DFT results

When SrSiS3 (space group C2/m) is calculated with DFT-r2SCAN, the effective mass of electrons is 0.72 mₑ. We ran DFT-r2SCAN on IrSnCa2O6 (space group P21/c, #14) and found that its effective mass of electrons is 11.00 mₑ. We ran DFT-r2SCAN on Cs2(H3PO4)(SeO4) (space group P21/c) and found that its effective mass of electrons is 0.71 mₑ. When YInTe2 (space group Amm2) is calculated with r2SCAN+rVV10, the effective mass of electrons is 0.08 mₑ. When MgBr2 (space group R-3m, #166) is calculated with r2SCAN+rVV10, the effective mass of electrons is 0.30 mₑ. We ran r2SCAN+rVV10 on C15H13FN2O3 (space group P-1, #2) and found that its effective mass of electrons is 20.00 mₑ. When Ba2MnTiO6 (space group Fm-3m) is calculated with r2SCAN+U, the effective mass of electrons is 1.10 mₑ. We ran r2SCAN+rVV10 on PdCuBr4 (space group C2/m, #12) and found that its effective mass of electrons is 6.60 mₑ.